First-principles data

| crystal | space group | theory | volume-specific absorption cross-section σ_abs/V of a small sphere in H₂O (400–700 nm) [μm²/μm³] | volume-specific absorption cross-section σ_abs/V of a small sphere in H₂O (700–1350 nm) [μm²/μm³] |
|---|---|---|---|---|
| YNb2Ru5B2 | Cmmm | r2SCAN meta-GGA | 7.0 | 2.5 |
| SnIrSe4 | C2/m | r²SCAN+rVV10 | 7.0 | 7.9 |
| tetragonal Al3La2PdZn4 | P-4m2 | r2SCAN meta-GGA | 18 | 4.9 |
| Y3Ir2PdIn3 | P-62m | r2SCAN meta-GGA | 17 | 6.1 |
| Y2Cu3AgGa4 | P-4m2 | r2SCAN meta-GGA | 25 | 4.6 |
| orthorhombic As2Ba3Pd2 | Immm | r²SCAN+rVV10 | 14 | 4.9 |
| orthorhombic HoNiSi2 | Cmcm | r2SCAN meta-GGA | 15 | 7.7 |
| LaNi4Zn | P-6m2 | r2SCAN meta-GGA | 17 | 4.1 |
| tetragonal AlMg | I41/a | r2SCAN meta-GGA | 6.1 | 2.3 |
| orthorhombic AuBaIn2Sn | Imm2 | r2SCAN meta-GGA | 16 | 5.3 |
| orthorhombic FeRuV6 | Cmmm | r2SCAN meta-GGA | 9.6 | 3.2 |
| monoclinic BaBiSb | P21/m | r²SCAN+rVV10 | 14 | 4.1 |